DFT results

Ti$_3$NbZn$_2$ (P4/mmm) was studied in DFT (r2SCAN), where its log-log slope of magnetic moment versus volume equals 3.14 and its bulk modulus of elasticity equals 111 GPa. Hf$_6$MnAl$_2$ (P$\bar{6}$2m) was studied in DFT (r2SCAN), where its log-log slope of magnetic moment versus volume equals 4.25 and its bulk modulus of elasticity equals 104 GPa. Ti$_3$Ge (I4/mmm) was studied in DFT (r2SCAN), where its log-log slope of magnetic moment versus volume equals 7.10 and its bulk modulus of elasticity equals 120 GPa. Within DFT (r2SCAN), BaCrPdAs2 (I-4m2) is found to have a log-log slope of magnetic moment versus volume of 0.68 and a bulk modulus of elasticity of 60.7 GPa. Ni12CuGe3 (P4/mmm) was studied in DFT (r2SCAN), where its log-log slope of magnetic moment versus volume equals 1.50 and its bulk modulus of elasticity equals 210 GPa. Within DFT (r2SCAN), EuZn11 (I41/amd) is found to have a log-log slope of magnetic moment versus volume of 0.03 and a bulk modulus of elasticity of 85.7 GPa. Mn$_2$TiTe$_6$ (C2/m) was studied in r2SCAN+rVV10, where its log-log slope of magnetic moment versus volume equals 0.39 and its bulk modulus of elasticity equals 27.0 GPa. Within DFT (r2SCAN), YMnRhSi$_2$ (I$\bar{4}$m2) is found to have a log-log slope of magnetic moment versus volume of 0.86 and a bulk modulus of elasticity of 135 GPa. Within r2SCAN+U, NiHfAsO6 (P42nm) is found to have a log-log slope of magnetic moment versus volume of 2.98 and a bulk modulus of elasticity of 184 GPa. Within DFT (r2SCAN), Sr2RhTiO6 (Fm-3m) is found to have a log-log slope of magnetic moment versus volume of 0.18 and a bulk modulus of elasticity of 188 GPa. EuRuB$_4$ (Pbam) was studied in DFT (r2SCAN), where its log-log slope of magnetic moment versus volume equals 0.11 and its bulk modulus of elasticity equals 205 GPa. Y$_2$CoPt (Pmc2$_1$) was studied in DFT (r2SCAN), where its log-log slope of magnetic moment versus volume equals 1.35 and its bulk modulus of elasticity equals 83.0 GPa.